MACE-MPA-0+D3(BJ) (machine-learned potential) predicts that O6SnSrTi2 (P4/mmm) has an energy of formation of -2.91 eV per atom.

PBEsol gives cubic O2Zr an energy of formation of -3.50 eV per atom. As measured, O2Zr (phase not stated) has a formation enthalpy of -1100.6 kJ/mol (298 K).

TPSS gives O3RuSr (C2/m) (remark: doubtful: it includes the strain energy of another functional's geometry) an energy of formation of -1.81 eV per atom.

LDA predicts that N3NbTiV (Imm2) (remark: doubtful: it includes the strain energy of another functional's geometry) has an energy of formation of -1.61 eV per atom.

MS2 gives TiC2O6 (C2) (remark: doubtful: it includes the strain energy of another functional's geometry) an energy of formation of -1.65 eV per atom.

SevenNet-l3i5 (machine-learned potential) predicts that Cd4O5Zn (R-3m) has an energy of formation of -1.05 eV per atom.

MS2 predicts that As4CrHf (Cm) (remark: doubtful: it includes the strain energy of another functional's geometry) has an energy of formation of -0.39 eV per atom.

PBEsol gives CoNi2Sn6 (I4/mmm) an energy of formation of -0.21 eV per atom.

PBEsol gives Pb2ZrNbO6 (P4/mmm) (remark: doubtful) an energy of formation of -2.30 eV per atom.

PW91 gives InGa7Sb8 (P3m1) (remark: doubtful: it includes the strain energy of another functional's geometry) an energy of formation of -0.11 eV per atom.

MACE-MPA-0 (machine-learned potential) predicts that Ba2BiNbO6 (Fm-3m) has an energy of formation of -2.57 eV per atom.

PBE predicts that Hf2NS (P4/mmm) has an energy of formation of -1.08 eV per atom.

LDA predicts that FeRuS4 (P2/m) has an energy of formation of -0.84 eV per atom.

MACE-MPA-0 (machine-learned potential) gives As2CCa3V (P-6m2) an energy of formation of -0.24 eV per atom.

MACE-MPA-0+D3(BJ) (machine-learned potential) gives Ge3O7Zn (C2) an energy of formation of -1.78 eV per atom.

LDA predicts that Sn4C3Ge (P3m1) has an energy of formation of 0.84 eV per atom.

PBEsol predicts that Ga2ScTa (Pmmm) has an energy of formation of -0.37 eV per atom.

PET-OMAD-S (machine-learned potential) predicts that B4N3Sb (P3m1) has an energy of formation of -0.29 eV per atom.

PBE gives C6Fe21Pt2 (Fm-3m) an energy of formation of 0.03 eV per atom.

PBEsol predicts that O3ScY (R3c) has an energy of formation of -3.63 eV per atom.

vdW-DF gives Co4CuPd (P4/mmm) (remark: doubtful: it includes the strain energy of another functional's geometry) an energy of formation of 0.72 eV per atom.

PBEsol gives LiNaO6Ta2 (Fm-3m) an energy of formation of -2.67 eV per atom.

r2SCAN gives Ag2Ni3 (R-3m) (remark: doubtful: it includes the strain energy of another functional's geometry) an energy of formation of 0.23 eV per atom.

PBEsol gives Al3GaMgO8Zn (R3m) an energy of formation of -2.70 eV per atom.